Ge(100)-(2×1), with one H on each dimer atom, etch step (*Ge)2(*GeH)GeH + HCl(g) → (*Ge)2GeHCl + *GeH2 (HCl breaking the Ge-Ge dimer bond), 1.28 nm² cell
functional: RPBE//r2SCAN+rVV10
remark: not checked against measurements
adsorption energy before reaction (negative if bound): 0.07 eV
reaction energy (from the separated reactants to the product): -0.10 eV

bare amorphous InGaZnO4, etch step *In + *OH + HBr(g) → *In-Br + H2O(g) (HBr turning OH into H2O, with its Br going to In; once the site has reacted with 1 HBr), 1.16 nm² cell
functional: RPBE//r2SCAN+rVV10
remark: not checked against measurements; one patch of a glass that a learned potential made; the reference surface relaxed to a lower form
adsorption energy before reaction (negative if bound): -0.16 eV